Computed values

| formula | space group | functional | cell volume per atom [Å³ per atom] |
|---|---|---|---|
| CuCoAl2 | P4/mmm | PBEsol | 12.1 |